CdHg3Te4 [R3m], In substituting for Hg (site 2 of 3), 1 in 12 | SevenNet-l3i5+D3(BJ) (machine-learned potential) | ΔE_sub -0.28 eV
rhombohedral ordered ZrPtGe₀.₅Si₀.₅ [R3m] | PBE0 | cell volume per atom 19.1 Å3/atom
CoAuCu4Sn6 [P-3m1], (10-10) surface, 3.5 Å film | HSE06 | work function φ 4.46 eV
SrMgPd, slab cut parallel to the (100) plane, approximately 8 Å thick, with Si on the outermost Pd sites | HSE06 | work function φ 3.62 eV
hexagonal IrZnIn₂ [P6₃/mmc] | r2SCAN+SOC (remark: doubtful: it includes the strain energy of another functional's geometry) | ΔHf -0.22 eV atom⁻¹
tetragonal IrIn₂ [I4/mcm] | GAM | mean density of states in a window of roughly ±0.2 eV centred on EF 0.457 states/eV per atom
orthorhombic LaIrZn(0 1 0) surface [Pnma], 8.3 Å thick film | HSE06 | work function φ 2.97 eV
monoclinic ordered LaTe₀.₅Se₀.₂₅S₀.₂₅ [P2/m] | PET-OMAD-S (machine-learned potential) | ΔHf -1.71 eV atom⁻¹
ordered HfS₁.₇₅Se₀.₂₅, neutral Hf vacancy (V_{Hf}) (site 2 of 4) in a sheet, 36-atom supercell, referenced to the pure elements | HSE06 (remark: doubtful: it includes the strain energy of another functional's geometry) | energy of formation 9.17 eV
orthorhombic Fe₃B₄ [Immm], C substituting for B (C_{B}) (9-fold site), 1 of 20 replaced | HSE06 (remark: doubtful) | ΔE_sub 1.38 eV
orthorhombic YSc₂InN₄ [Cmmm], Cd substituting for In (Cd_{In}), 1 of 6 replaced | r2SCAN+D3(BJ) | ΔE_sub 1.96 eV
tetragonal CsAgBr₃ [I4/mmm] | r²SCAN | D_calc 4.904 g/cc | mean nearest-neighbour distance 2.830 Å | a 7.644 Å | unit-cell edge length c 11.14 Å | mean nearest-neighbour (NN) distance of cesium for a coordination number of 12 3.864 Å